{"formula": "Ga4SiO8", "sg": "C2/m", "xc": "hybrid DFT (HSE06)", "calculated band gap [eV]": 4.59}
{"formula": "TaSn₂", "sg": "I4/mcm", "xc": "DFT (LDA)", "calculated band gap [eV]": 0.00}
{"formula": "BaSrPtSi", "case": "film with its surfaces parallel to the (11-20) planes, slab thickness of about 11 Å, indexed in the ordered cell, Ba atoms nearest the surface replaced with K", "xc": "HISS+SOC", "calculated band gap [eV]": 0.00}
{"formula": "BeCN₂", "sg": "I-42d", "case": "(110)-oriented surface, 13.6 Å slab", "xc": "hybrid DFT (HSE06)", "calculated band gap [eV]": 5.71}
{"formula": "CoPdNi₂", "sg": "I-4m2", "case": "(100)-oriented surface, 8.9 Å slab", "xc": "hybrid DFT (HSE06)", "calculated band gap [eV]": 0.00}
{"formula": "Mg₂CdZnSe₄", "sg": "Cm", "case": "(010)-oriented surface, 6.3 Å slab", "xc": "r2SCAN+D3(BJ)", "calculated band gap [eV]": 2.81}
{"formula": "SnGe₇C₂", "sg": "I-4m2", "case": "(100)-oriented surface, 3.7 Å slab", "xc": "DFT (LDA)", "calculated band gap [eV]": 0.00}
{"formula": "HfH₂S₂", "sg": "C2/m", "xc": "BEEF-vdW", "calculated band gap [eV]": 1.40}